{"formula": "m-HfO₂", "case": "Sc–Ti complex (Sc_{Hf}–Ti_{Hf})", "xc": "PBE0", "remark": "the host may rearrange around Sc_Hf–Ti_Hf(+1)", "complex binding energy for Sc_{Hf}× + Ti_{Hf}• → (Sc_{Hf}–Ti_{Hf})• (positive = bound) [eV]": 0.11}
{"formula": "AgCu2PS4", "sg": "Pmn21", "case": "interstitial Ag, in the growth that favours it most", "xc": "r2SCAN with HSE06 band edges", "formation energy for EF in the middle of the band gap [eV]": 1.78}
{"formula": "ordered AlSb₀.₁₂₅As₀.₈₇₅ (100) surface", "sg": "#216", "case": "terminated by a half-occupied layer of Al over SbAs₃, from the bulk band edges", "xc": "DFT-r2SCAN", "electron affinity χ [eV]": 3.9}
{"formula": "Mn2GeO4", "sg": "Pbam", "case": "(111) surface, ending in 2 O over MnO, from the bulk band edges", "xc": "r2SCAN+U", "electron affinity χ [eV]": 3.1}